## PbY2O2 [#139]
r2SCAN results
states at Fermi level with spin-orbit coupling: 0.28 per eV per atom